Within detailed balance with unit sticking on r²SCAN+rVV10//rev-vdW-DF2, cyclo[CH2CH2CH2CH2CH2]* on D0₂₃-ZrAl3(110), Al termination (remark: the same calculation in rev-vdW-DF2 missed its lab check on binding energies) is found to have a common logarithm of the desorption rate coefficient k_des in s⁻¹ at 200 °C of 12.0, a common logarithm of the desorption rate coefficient k_des in s⁻¹ at 300 °C of 12.5 and a common logarithm of the desorption rate coefficient k_des in s⁻¹ at 400 °C of 12.9.
SiCl4 on Rh(100) was studied in detailed balance with unit sticking on optB88-vdW//rev-vdW-DF2 (remark: the same calculation in rev-vdW-DF2 missed its lab check on binding energies), where its common logarithm of the desorption rate coefficient k_des in s⁻¹ at 200 °C equals 8.7, its common logarithm of the desorption rate coefficient k_des in s⁻¹ at 300 °C equals 9.8 and its common logarithm of the desorption rate coefficient k_des in s⁻¹ at 400 °C equals 10.6.